DFT results

1. α-cristobalite SiO2(101) with 4.9 single silanols per nm², band of the Si-O stretch of OH bonded to Si (mixed with the motion of the slab's own bonds; 2 modes per cell) at the reacting site after the step O-H* + Si(nPr)Cl3 → O-Si(nPr)Cl2* + HCl, 1.6 nm² cell: r2SCAN+rVV10 (remark: not checked against measurements; the product may have lower forms) IR intensity per cell from the dynamic dipole normal to the surface 48 km/mol